Simulation summary

Nb3HfSi4 (space group #47) by DFT-PBEsol -> energy of formation -0.44 eV per atom